DFT results

Q: What does r2SCAN+rVV10 give for a neutral P atom on N's site in H-covered AlN(0001) (H on three top atoms in four, 1.00 nm² cell) (remark: includes a rearrangement of the surface; charges from the smooth valence density)?
A: The Bader charge of the P atom (in the second atomic layer) is -2.15 e.